Computed values

Calculations on NaCa2AlSe4 (I-42m, #121) with DFT-PBEsol yield a ΔHf of -1.36 eV atom⁻¹.